formula, symmetry, system, theory, remark, result
Si–Si bond cleavage by aqueous F⁻ at the (100)-like Si(OH)F-Si edge site of the H-terminated Si10 cage cluster, -, "3 further explicit waters, etchant at 1 mol/L, associative path", r²SCAN-D4/SMD//B3LYP-D4, this method missed its lab check, "effective activation Gibbs energy at 25 °C (maximum rise above the lowest preceding minimum, reactants included) 19.6 kJ mol⁻¹; common logarithm of the transition-state theory (TST) rate per bond per second in 1 molar etchant at 25 °C 9.4"
bare Mo(110) slab, -, "reaction HfCl4 → HfCl4* (between the inhibitors) at a full inhibitor layer of 3-hexyne (bound by hexyne → C6H9* + ½ H2; 3.3 per nm²), less one molecule per cell,, 1.54 nm² cell", rev-vdW-DF2//r²SCAN+rVV10, not checked against measurements; the top may be a constrained point on the way into the layer, "transition-state level, with the zero of energy at the separated reactants -0.12 eV; activation energy from the adsorbed state 0.32 eV"
amorphous phase of In-Ga-Zn-O with 10:1:1 cation stoichiometry, -, "O atom (bonded to 3 In and 1 Zn; 3.47 Å from the defect) at interstitial H (charge -1; as H on metal; nearest metals In at 1.9 Å, In at 2.2 Å, In at 2.6 Å, In at 3.2 Å and In at 3.3 Å)", r2SCAN, such values missed their lab check; a learned potential made the glass; usually not the lowest form at this charge, NQCC C_Q for ¹⁷O 3.15 MHz; quadrupole asymmetry parameter η 0.60
non-crystalline Al2O3 with 7.2 surface OH groups per square nanometer, -, "H2 adsorbed on a full inhibitor layer of hexamethyldisilazane (bound by SiMe3(NHSiMe3) + H* → SiC3H9* + SiC3H11N; 2.7 per nm²), 1.11 nm² cell", r²SCAN+rVV10, this method missed its lab check on layers' densities and losses; one patch of a glass that a learned potential made; the slab has a lower form, "molecular adsorption energy, E(surface + molecule) − E(surface) − E(molecule) -0.05 eV"
"Si(100)-(2×1):OH,H with one OH and one H per dimer and the OH groups aligned along one side of the row", -, "reaction O-H* + O-SiH2Cl* → (O)2SiH2* + HCl (later ligand exchange; following O-H* + SiH2Cl2 → O-SiH2Cl* + HCl; the grafted Si is bonded to one O of the surface), 1.18 nm² cell", transition-state theory on ωB97M-V//r²SCAN+rVV10 with a CCSD(T) cluster correction, r2SCAN+rVV10 missed its lab check on barriers, "log₁₀ of the first-order rate constant for barrier crossing at 100 °C, in s⁻¹ -3.9; log₁₀ of the first-order rate constant for barrier crossing at 200 °C, in s⁻¹ -0.7; log₁₀ of the first-order rate constant for barrier crossing at 300 °C, in s⁻¹ 1.4; log₁₀ of the first-order rate constant for barrier crossing at 400 °C, in s⁻¹ 2.8"
"phosphosilicate glass (P/Si molar ratio 0.125, simulated as Si32P4O74)", -, "reaction Si-O + HCl → Si-Cl + H-O of one molecule with one Si-O bond, at one 1.61 Å bond picked as typical, with the attacked Si bonded to 4 O, and the leaving O to 2 Si at an angle of 158° to the bond", r²SCAN+rVV10, the glass is a bond-switching model, ΔE_ZPE (free gas + empty glass → pre-reactive complex) 0.06 eV; transition-state ΔZPE with respect to the free molecule and the bare glass 0.09 eV; reaction-energy zero-point correction ΔZPE (free gas and pristine glass as reference) 0.13 eV
the gas-phase reaction In(iPrCp) → In + iPrCp, -, -, a collision-limit estimate on PBE0-D3(BJ), not checked against measurements; spin-orbit coupling is treated only roughly, log10 of an upper bound on the high-pressure rate constant in s⁻¹ at 200 °C -15.4; log10 of an upper bound on the high-pressure rate constant in s⁻¹ at 300 °C -9.8; log10 of an upper bound on the high-pressure rate constant in s⁻¹ at 400 °C -5.8
first intermediate of Si-N bond cleavage by HF in the silicon nitride cluster model Si(NH2)2(OH)-NH2 in water, -, "3 further explicit waters, etchant at 1 mol/L, associative path; at this point: adduct", B3LYP-D4/C-PCM, -, Si-N bond distance (bond to the leaving group) 1.749 Å; internuclear separation R(Si–F) of the new bond 1.717 Å; angle θ between the newly formed bond and the bond to the leaving group (LG) 92 degrees
5-fold site of α-AlF3(01-12), -, "reaction AlCl3* → Al vacancy + AlCl3(g) at a top Al atom (originally bonded to 5 F), 1.92 nm² cell", RPBE//r²SCAN+rVV10, not checked against measurements; a state may be metastable, E_des of the etch product 1.27 eV
gas-phase dissociative electron attachment e⁻ + nOctSH → CH3CH2CH2CH2CH2CH2CH2CHSH + H⁻, -, parent molecule: 1-octanethiol, B2GP-PLYP-D3(BJ)//ωB97X-D3(BJ), not checked against measurements, 0 K thermochemical limit for the reaction 3.37 eV
gas-phase reaction InH2(OEt) → InH2(OH) + C2H4, -, -, PBE0-D3(BJ), -, "absolute wavenumber of the transition state's imaginary normal mode 1371 1/cm; TS C-H bond distance (cleaving bond) 1.600 Å; TS O-C bond distance (cleaving bond) 1.641 Å; r‡(O···H), forming 1.119 Å"
BPSG dielectric containing three boron and two phosphorus atoms per 14 silicon atoms (represented by Si28B6P4O75), -, "one Xe atom, at one cell's lowest site, centred 3.08 Å from the nearest atom of the undisturbed glass, closest contact Xe to O 3.29 Å", rev-vdW-DF2 on r²SCAN+rVV10 geometries, not checked against measurements; the glass is a bond-switching model, "solution energy (relative to the free gas, negative if bound) -0.02 eV"
low-density amorphous InGaZnO4 (5.24 g/cm³), -, "O atom (bonded to 1 In and 2 Ga; 3.96 Å from the defect) at an O vacancy holding two H (charge +2; as one H on metal and a hydroxyl; the missing O was bonded to 2 Ga and 1 Zn; nearest metals Ga at 1.9 Å, Ga at 1.9 Å, Zn at 2.6 Å, In at 3.6 Å and Ga at 3.8 Å)", r2SCAN, such values missed their lab check; a learned potential made the glass, NQCC C_Q for ¹⁷O 5.48 MHz; quadrupole asymmetry parameter η 0.40
HfO2/SiO2 on Si0.75Ge0.25(001) strained to Si, -, Si atom (bonded to 2 Si at 2.39 to 2.45 Å and 1 Ge at 2.46 Å; 0.0 Å from the defect's centre; 0.1 Å into the Si0.75Ge0.25 from the Si0.75Ge0.25/SiO2 interface at the channel's upper face) at a Si dangling bond (backed by two Si and one Ge) (charge -1; 0.1 Å into the Si0.75Ge0.25 from the Si0.75Ge0.25/SiO2 interface at the channel's upper face) in a stack, r²SCAN ΔSCF on HSE06 geometries, atoms' shifts narrowly missed their lab check; one small model of the interface; the alloy is an ordered stand-in; the frozen core made Si's shifts 12% too large in test molecules, Si 2p core-level shift (CLS) from the mean binding energy inside the Si0.75Ge0.25 in the absence of the defect -1.14 eV
the reaction Ni(iPr-dad)2(g) + 1/2 Si2H6(g) → NiSi(s) + 10/3 CH3CHCH2(g) + 2 CH3CN(g) + 2 HCN(g) + 7/2 H2(g), -, "iPr-dad: 1,4-diisopropyl-1,4-diazabutadiene", optB88-vdW//rev-vdW-DF2, "this method missed its lab check, putting depositions too far uphill", ΔE_rxn (electronic) 5.62 eV; Gibbs free energy of reaction at 200 °C and 1 bar partial pressure of each gas -2.58 eV; Gibbs free energy of reaction at 300 °C and 1 bar partial pressure of each gas -4.07 eV; Gibbs free energy of reaction at 400 °C and 1 bar partial pressure of each gas -5.55 eV
the reaction CH3Br* → CH3* + Br* on Si-terminated TaSi2(10-12), -, -, harmonic transition-state theory on rev-vdW-DF2, this method missed its lab check on barriers, "log10(k_1/s⁻¹), forward step, T = 200 °C 4.5; log10(k_1/s⁻¹), forward step, T = 300 °C 5.9; log10(k_1/s⁻¹), forward step, T = 400 °C 7.0; base-10 logarithm of the per-site reverse rate constant in s⁻¹ at 300 °C and unit coverages -8.8; log10 γ at 300 °C, γ = reaction probability per gas-surface collision -5.8"
r-TiO2 (rutile phase), -, "(100) film at +2% biaxial strain, space group Pnn2, the ideal rutile cell's axes, single domain at 0 K and fixed strain", r²SCAN+rVV10 with PBEsol's Born charges and ε∞, "this method missed its lab check; functionals disagree on how polar it is; the cell is polar, so this may be a frozen ferroelectric's response; undoped rutile TiO2 comes out much too soft", out-of-plane differential permittivity averaged over fields from −1 to +1 MV/cm 287; field-induced polarization perpendicular to the film at 1 MV/cm 25.37 μC/cm²; energy density ∫E dP on charging to 1 MV/cm along the surface normal 12.47 J/cm³
interstitial B at the coincidence interface of Si-terminated CoSi2(111) with β-Si3N4(0001), -, "one solute atom per 0.49 nm², matched at 4:1 surface cells, rotated by 0°, Si3N4 strained by -1.2% and -1.2%", PBEsol, "not checked against measurements; an idealized interface, with no sites tried inside the Si3N4", interstitial segregation energy from bulk CoSi2 at the lowest-energy segregation site (negative if exothermic) -1.20 eV
isolated neutral Na–P atom pair, -, lowest electronic state found, scalar-relativistic r²SCAN, -, highest occupied molecular orbital energy at a separation of 2.4 Å -3.84 eV
amorphous phase of In-Ga-Zn-O with 1:1:2 cation stoichiometry, -, "O atom (bonded to 1 In, 1 Ga and 2 Zn at 1.87 to 2.25 Å), defect-free, quenched sample 6", r²SCAN with semicore states, such values missed their lab check; a learned potential made the glass, NQCC C_Q for ¹⁷O -2.84 MHz
bilayer of WSSe (S-W-Se from the bottom) on MoSSe (S-Mo-Se from the bottom) sliding from AbA BaB to AbA CbC stacking, -, "sites lettered from the bottom, anions in capitals, strained to a common lattice", optB86b-vdW, not checked against measurements, a-axis lattice constant 3.229 Å; change in electrostatic potential difference across the slab (vacuum above minus vacuum below) -17.1 mV; 2D switchable OOP polarization (half the absolute change in dipole moment per area) 0.076 pC/m
α-cristobalite SiO2(101) with 4.9 single silanols per nm², -, "reaction O-H* + MgCp2 → O-Mg(C5H5)* + CpH (first ligand exchange), 1.63 nm² cell", r²SCAN+rVV10, this method missed its lab check on barriers, "activation barrier relative to the adsorbed state 0.35 eV; ΔE‡ measured from the infinitely separated reactants -0.49 eV; reverse activation barrier measured from the adsorbed final state 0.54 eV; overall reaction barrier, maximum energy rise from any state to a subsequent state, including product desorption 0.71 eV"
gas-phase dissociation SiBr(NMe2)3⁺ → Si(NMe2)3 + Br⁺, -, -, ωB97M-V//ωB97X-D3(BJ), not checked against measurements, dissociation energy (T = 0 K) 8.46 eV
the aqueous reaction Si(OCH3)3(CH2OC(O)(CH2CH2CH3)) + H2O → Si(OH)(OCH3)2(CH2OC(O)(CH2CH2CH3)) + CH3OH, -, "undissociated molecules at 1 mol/L in pure water, no explicit solvent", PBE0-D3(BJ)/SMD//B3LYP-D4, checked against only a few measurements, ΔG of reaction (25 °C) -13.3 kJ mol⁻¹
"Ni adatom on Ni(1 ML)/Cu(111), pseudomorphic", -, -, transition-state theory on PBEsol, "not checked against measurements; the added element's arrangement is assumed; only a scale, as the barrier is under 3 kT", "surface-diffusion hop rate per path, lowest-barrier direction, 100 °C 1.7e+11 s⁻¹; surface-diffusion hop rate per path, lowest-barrier direction, 250 °C 3.8e+11 s⁻¹; surface-diffusion hop rate per path, lowest-barrier direction, 400 °C 6.1e+11 s⁻¹"
tetragonal (P42/nmc) HfO2 with Sc on 6.25% of the cation sites and compensating vacancies on 1.56% of the O sites, -, "clamped to the polar phase's (001) plane at -3% biaxial strain, in its own lowest orientation, one quasi-random Hf30Sc2O63 cell", LDA, the same calculation in r2SCAN+rVV10 missed its lab check, film energy relative to the polar orthorhombic phase (Pca2_1) film 10.3 meV per formula unit
Ni2Si, Pnma, "bound H–vacancy pair, with the vacancy on the Ni site,, the lowest of the inequivalent Ni sites, H next to 2 Ni and 1 Si", PBEsol on rescaled r²SCAN geometries, not checked against measurements; includes the vacancy's move to another kind of site, "interstitial H–vacancy binding energy without zero-point correction (positive = attractive) 0.31 eV; energy released when the vacancy captures an interstitial H atom (positive if exothermic, with r²SCAN zero-point correction) 0.28 eV"
C, Fd-3m, "V_C–Ge_C center, net spin 1 μB at charge -1 and 0 μB at charge -2", HSE06, -, offset ΔQ of the potential energy curve minima for charge states -1 and -2 0.21 amu^½ Å; largest atomic displacement between the -1 and -2 charge states 0.02 Å
180° ferroelectric domain wall lying in the (31-40) plane of wurtzite BeO, -, "an IDB* with a kink every 3½ cells, whose step moves those kinks, at -2% biaxial strain across the polar axis", r²SCAN+rVV10, not checked against measurements; small changes of the gap are unreliable, "computed E_gap (of a single domain, on the supercell's k-mesh) 8.84 eV; computed E_gap (with the walls, on the supercell's k-mesh) 8.85 eV; E_VBM − E_VBM(single domain) -0.02 eV; conduction-band edge shift relative to a single domain -0.01 eV"
"Cu2O(100) (native Cu oxide model, 5.6 bridging OH/nm²) vs. a-SiO2 (4.1 OH/nm²)", -, "initial uptake of MoCl5 with no inhibitor, precursor at 10 Pa", transition-state theory on rev-vdW-DF2//r²SCAN+rVV10 (no better than guessing on published processes), "this method missed its lab check on sticking probabilities; first steps on ideal surfaces, not a film's selectivity; one patch of a glass that a learned potential made; the slab has a lower form; this approach missed its lab check on selectivity; uptake on SiO2 may be too low; uptake on oxidised Cu may be too high", log10(rate on oxidised Cu / rate on SiO2) at 250 °C 2.0; log10(rate on oxidised Cu / rate on SiO2) at 400 °C 2.5; log10(rate on oxidised Cu / rate on SiO2) at 550 °C 2.8
aqueous species GaCl6³⁻, -, "octahedral, singlet", ωB97M-V/SMD//B3LYP-D4 with 12 explicit outer waters, -, total IAO charge on the outer water molecules -0.61 e
gas-phase dissociative electron attachment e⁻ + TiCpF → TiF⁻ + Cp, -, -, CCSD(T)//ωB97X-D3(BJ), not checked against measurements, 0 K thermochemical limit for the reaction 3.61 eV